Calculated properties

Nb₄N₃ (I4/mmm), B interstitial migration, on the way B takes a site of N and pushes that atom out, at the highest saddle for diffusion in three dimensions, B next to 6 Nb, host N displaced off the lattice sites by r2SCAN meta-GGA -> lower vibrational energy ħω of B perpendicular to the migration path (host atoms fixed) 63 meV, ħω of B (stiffer of two modes perpendicular to the path, fixed host) 121 meV
elementary step HCHO* → CH₂* + O* on Rh(111) precovered with 1.9 cyclopentadienyl groups per nm², A = 1.57 nm² by r2SCAN+rVV10//rev-vdW-DF2 (remark: the same calculation in rev-vdW-DF2 missed its lab check on clean surfaces' barriers; the slab's lower magnetic state isn't used) -> activation energy from the adsorbed reactant 1.14 eV, transition-state energy relative to the separately adsorbed products 1.49 eV
α-quartz SiO₂(0001) with a geminal-silanol density of 9.7 nm⁻², plus 0.7 HF/nm², recoil ejection of SiF(OH) from the surface, SiF(OH) launched as a whole along the outward normal, its Si having 2 bonds to surface O and lying 3.17 Å below the outermost atom, 1.44 nm² surface cell, T = 0 K by r2SCAN meta-GGA -> mean partial charge from Bader analysis on the oxygen attached to it before momentum transfer -1.62 e
Ir(111)-(2×2) with 0.25 ML of O in fcc sites, I atom (bonded to Ti, and to Ir of the surface) of intact adsorbed TiI4, adsorption density 0.98 nm⁻² by RPBE ΔSCF on r2SCAN+rVV10 geometries (remark: not checked against measurements; at best metastable, as a reacted form is lower; a bond of the surface opens) -> core-level I 3d5/2 binding-energy shift (relative to I bonded to Ti in gaseous titanium tetraiodide, after adding the adsorbate-free surface's work function) -1.71 eV
Mo(110)/w-Al₀.₆₇Sc₀.₃₃N(0001)/Mo(110) capacitor in short circuit, 8 cation planes thick, ordered alloy with zigzag chains of the rarer cation, bcc Mo strained to fit the film, abrupt single-domain model, with Sc in place of all the outermost cations at its top interface, polarized toward the top interface by PBEsol on r2SCAN+rVV10 geometries (remark: the same calculation in HSE06 missed its lab check) -> electron SBH at the interface on the tail side of the polarization vector 0.78 eV, n-type Schottky barrier with polarisation pointing towards the interface 1.93 eV, hole Schottky barrier height with polarization pointing away from the interface 2.12 eV, Schottky barrier for holes ΦBp (P toward the contact) 0.97 eV
Sc in place of one Rh atom 0.5 Å below the Si-terminated MnP-type RhSi(011) surface, axes b < a < c, Sc relaxes off the site by RPBE on rescaled rev-vdW-DF2 geometries (remark: the same calculation in rev-vdW-DF2 missed its lab check on pure metals) -> ΔE_sub (Sc from Sc(s), Rh to Rh(s)) 0.56 eV, ΔE_seg (this site minus the equivalent site at 3.3 Å depth) -0.41 eV
4H-SiC, nearest-neighbor Si_C–F_C pair, 4H polytype, charge 0, spin 1/2, on the quasi-cubic site of C and the quasi-cubic site of C, about C1 symmetry, nucleus: Si with 4 C at 1.85 to 1.90 Å, 2.97 Å from the atom with the most spin by HSE06 hybrid DFT -> net unpaired spin inside the atomic Voronoi polyhedron 0.016 electrons, s contribution to the site's PAW-sphere spin magnetisation 0.003 electrons, net p-electron spin within the atom's projector augmented-wave sphere 0.002 electrons, integrated d spin density inside the atomic PAW sphere 0.004 electrons
reaction Sc(N(CH3)2)3* → Sc(N(CH3)2)2* + N(CH3)2* on Sc/Si-terminated ScSi(010) (axes c < a < b) by RPBE//rev-vdW-DF2 -> activation energy from the adsorbed reactant 0.82 eV, transition-state energy referenced to the vapor-phase reactant -0.87 eV